DFT results

When tetragonal MnF₄ (manganese(IV) fluoride) in I4₁md is calculated with r2SCAN, the calculated density is 3.83 g cm⁻³, the energy above the lowest-energy combination of other phases is -107 meV/atom and the E_coh is 3.92 eV atom⁻¹.
When NaZnSb in P63mc is calculated with r2SCAN, the total magnetic moment per atom is 0.00 Bohr magnetons per atom.
We ran PBE0 on cubic NaPF₆ (sodium hexafluorophosphate) in Fm-3m and found that its total magnetic moment per atom is 0.00 Bohr magnetons per atom.
We ran r²SCAN+U+rVV10 on MnCrI5 in P-1 and found that its largest local moment is 4.52 μ_B, its net magnetization is 0.40 T and its magnetic energy difference ΔE = E_other − EFM (lowest-energy other order) is 7 meV per magnetic atom.
When hexagonal ZrIr in P6₃/mmc is calculated with PBE, the total magnetic moment per atom is 0.00 Bohr magnetons per atom.
When NaSbSe2 in P21/c is calculated with DD-r²SCANH with spin-orbit coupling, the smallest vertical gap relative to the band gap Eg, both from DD-r2SCANH is 0.02 eV.
We ran r2SCAN on rhombohedral Ag₃WO₃F₃ in R3 and found that its calculated Eg is 1.95 eV.
When cubic NaBiSe₂ in Fd-3m is calculated with PBE, the E_f is -0.74 eV atom⁻¹.
We ran r²SCAN+D4 on GeB2O3F2 in C2/m and found that its calculated density is 3.14 g cm⁻³.
When monoclinic Sr₂HfZrO₆ in P2₁/c (non-spin-polarized) is calculated with r2SCAN, the calculated density is 6.52 g cm⁻³ and the E_coh is 6.89 eV atom⁻¹.
We ran PBEsol, fully quasi-harmonic on monoclinic Ga₂HfO₄ in P2/m and found that its mean linear thermal expansion coefficient at 300 K (full QHA, PBEsol) is 2.8 ppm/K.
When monoclinic AuScF₈ in C2/m is calculated with r²SCAN+rVV10, the G is 14 GPa and the E-modulus is 35 GPa.
When monoclinic TiVO₄ in Cm is calculated with r²SCAN+rVV10, the largest local moment is 0.73 μ_B, the net magnetization is 0.17 T and the magnetic energy difference ΔE = E_other − EFM (lowest-energy other order) is 11 meV per magnetic atom.
When triclinic CuMn₇O₁₂ in P1 is calculated with r2SCAN, the largest local moment is 3.89 μ_B, the net magnetization is 0.24 T, the magnitude of the spin polarization at the Fermi level is 100 % and the magnetic energy difference ΔE = E_other − EFM (lowest-energy other order) is -47 meV per magnetic atom.
We ran HSEsol on orthorhombic RbNaGa₂Te₄ in C222 and found that its calculated minimum direct energy gap is 1.29 eV, its calculated density is 4.98 g cm⁻³ and its energy above the lowest-energy combination of other phases is 81 meV/atom.
When Na2NiBr4 in Cmmm is calculated with HSE06, the calculated Eg is 3.70 eV.